## orthorhombic cupric telluride
rev-vdW-DF2 results
net moment: 0.0 μB/atom